First-principles data

ZnMoF6 (P4/mmm), P4/mmm atomic arrangement with 33% mixed pairs
functional: TASK
net magnetic moment: 0.27 μB per atom